Computed values

β-Ga2O3 (C2/m), Os on Ga's site, charge +1, spin 1, on the Ga site with 6 O at a mean 2.00 Å, about Cs symmetry | r2SCAN on HSE06 geometries | net spin on all the Ga atoms: 0.04 electrons | net spin on all the O atoms: 0.52 electrons | net spin on all the Os atoms: 1.44 electrons
hexagonal GaN, missing N atom next to an In atom occupying a Ga lattice site (v_N–In_Ga), spin-1/2 center with charge 0, near-Cs symmetry | r2SCAN on HSE06 geometries | net spin on all the Ga atoms: 0.56 electrons | net spin on all the In atoms: 0.07 electrons | net spin on all the N atoms: 0.37 electrons
zincblende GaP, missing P atom next to a Mg atom occupying a Ga lattice site (v_P–Mg_Ga), spin-1/2 defect with charge +1 in a roughly C_3v configuration | PBEsol on HSE06 geometries (remark: this charge is never the stable one) | net spin on all the Ga atoms: 0.61 electrons | net spin on all the Mg atoms: 0.13 electrons | net spin on all the P atoms: 0.26 electrons